Simulation summary

vacancy-ordered double perovskite SnCs2I6, (331)-oriented surface, top layer 2 I (out of CsI3), then CsI (out of CsI3) and Sn; r2SCAN+rVV10; surface energy per unit area 0.2 J m-2